Computed values

- a-InGaZnO4 cooled at a rate of 270 × 10¹² K/s, In atom (bonded to 5 O at 2.06 to 2.27 Å), undefected host, quenched structure no. 5: HSE06 on r²SCAN geometries (remark: such values missed their lab check, which had only other elements; a learned potential made the glass) quadrupole coupling constant C_Q of ¹¹⁵In -107 MHz
- In-Ga-Zn oxide (amorphous, 2:1:2 metal atomic ratio), In atom (bonded to 5 O; 3.31 Å from the defect) at interstitial H (charge -1; as H on metal; nearest metals In at 1.8 Å, In at 2.0 Å, In at 3.0 Å, Ga at 3.0 Å and Zn at 3.2 Å): LAK on r²SCAN geometries (remark: such values missed their lab check, which had only other elements; a learned potential made the glass; usually not the lowest form at this charge) quadrupole coupling constant C_Q of ¹¹⁵In -175 MHz
- amorphous ternary oxide containing indium and gallium in a mole ratio of 3 to 1, In atom (bonded to 6 O; 3.46 Å from the defect) at interstitial H (charge -1; as a hydroxyl; nearest metals In at 2.6 Å, In at 2.6 Å, In at 3.2 Å, Ga at 3.2 Å and In at 3.3 Å): r2SCAN meta-GGA (remark: such values missed their lab check, which had only other elements; a learned potential made the glass; it may ionize in a larger cell; metals trap two of the electrons, and in HSE06 such forms are almost never as stable as charge +1) quadrupole coupling constant C_Q of ¹¹⁵In -195 MHz, EFG asymmetry parameter η 0.65
- In-Ga-Zn oxide (amorphous, 3:1:1 metal atomic ratio), In atom (bonded to 5 O; 3.37 Å from the defect) at an O vacancy holding one H (charge -1; as H on metal; the missing O was bonded to 2 In and 1 Zn; nearest metals Ga at 1.1 Å, Zn at 1.8 Å, Zn at 2.0 Å, In at 3.3 Å and Zn at 3.4 Å): LAK on r²SCAN geometries (remark: such values missed their lab check, which had only other elements; a learned potential made the glass; it may ionize in a larger cell; metals trap two of the electrons, and in HSE06 such forms are almost never as stable as charge +1) quadrupole coupling constant C_Q of ¹¹⁵In 218 MHz
- In-Ga-Zn oxide (amorphous, 4:1:1 metal atomic ratio), In atom (bonded to 6 O at 2.06 to 2.54 Å), undefected host, quenched structure no. 1: LAK on r²SCAN geometries (remark: such values missed their lab check, which had only other elements; a learned potential made the glass) quadrupole coupling constant C_Q of ¹¹⁵In -205 MHz
- amorphous In2O3, In atom (bonded to 6 O at 2.13 to 2.18 Å), undefected host, quenched structure no. 1: r2SCAN meta-GGA (remark: such values missed their lab check, which had only other elements; a learned potential made the glass) quadrupole coupling constant C_Q of ¹¹⁵In -113 MHz, EFG asymmetry parameter η 0.65
- amorphous ternary oxide containing indium and zinc in a mole ratio of 5 to 1, In atom (bonded to 4 O and 1 H; to 5 O without the defect; 1.97 Å from the defect) at an O vacancy holding two H (charge +2; as one H on metal and a hydroxyl; the missing O was bonded to 3 In; nearest metals In at 2.1 Å, In at 2.1 Å, In at 2.3 Å, In at 3.4 Å and In at 3.6 Å): LAK on r²SCAN geometries (remark: such values missed their lab check, which had only other elements; a learned potential made the glass; includes a lasting rearrangement of the glass) quadrupole coupling constant C_Q of ¹¹⁵In 149 MHz
- In-Ga-Zn oxide (amorphous, 5:1:3 metal atomic ratio), In atom (with a share of the trapped electrons; neighbours O at 2.10, 2.17, 2.18, 2.41 and 2.41 Å; nearest metal In at 3.04 Å; 2.58 Å from the defect) at an O vacancy holding one H (charge -1; as H on metal; the missing O was bonded to 3 In and 1 Zn; nearest metals In at 1.7 Å, Zn at 2.1 Å, In at 2.5 Å, In at 2.6 Å and In at 3.4 Å): HSE06 on r²SCAN geometries (remark: such values missed their lab check, which had only other elements; a learned potential made the glass; it may ionize in a larger cell; metals trap two of the electrons, and in HSE06 such forms are almost never as stable as charge +1) quadrupole coupling constant C_Q of ¹¹⁵In -209 MHz, EFG asymmetry parameter η 0.70
- amorphous In-Ga-Zn oxide (In:Ga:Zn = 2:2:1), In atom (bonded to 5 O at 2.05 to 2.25 Å), defect-free, quenched sample 8: r2SCAN meta-GGA (remark: such values missed their lab check, which had only other elements; a learned potential made the glass; the sign means little, as η is near 1) quadrupole coupling constant C_Q of ¹¹⁵In 215 MHz, EFG asymmetry parameter η 0.93
- amorphous In-Ga oxide (In:Ga = 2:1), In atom (bonded to 5 O and 1 H; to 6 O without the defect; 2.18 Å from the defect) at an O vacancy holding two H (charge +2; as one H on metal and a hydroxyl; the missing O was bonded to 4 In; nearest metals In at 2.1 Å, In at 2.2 Å, In at 2.3 Å, In at 2.6 Å and In at 3.6 Å): r2SCAN meta-GGA (remark: such values missed their lab check, which had only other elements; a learned potential made the glass; the sign means little, as η is near 1) quadrupole coupling constant C_Q of ¹¹⁵In 218 MHz, EFG asymmetry parameter η 0.90
- amorphous In-Ga-Zn oxide (In:Ga:Zn = 10:1:1), In atom (bonded to 6 O; 3.03 Å from the defect) at interstitial H (charge +1; as a hydroxyl; nearest metals In at 2.6 Å, In at 2.7 Å, In at 2.7 Å, Ga at 2.9 Å and In at 3.0 Å): HSE06 on r²SCAN geometries (remark: such values missed their lab check, which had only other elements; a learned potential made the glass) quadrupole coupling constant C_Q of ¹¹⁵In 210 MHz
- amorphous In-Zn oxide (In:Zn = 1:1), In atom (bonded to 6 O; 2.98 Å from the defect) at interstitial H (charge +1; as a hydroxyl; nearest metals Zn at 2.4 Å, Zn at 2.6 Å, In at 2.6 Å, In at 2.8 Å and In at 3.0 Å): HSE06 on r²SCAN geometries (remark: such values missed their lab check, which had only other elements; a learned potential made the glass) quadrupole coupling constant C_Q of ¹¹⁵In -134 MHz